{"formula": "VNiGe", "sg": "P-6m2, #187", "xc": "MS1", "density of states N(E) averaged over approximately EF ± 0.2 eV [states/eV per atom]": 0.997, "average vF [10⁵ m/s]": 1.941}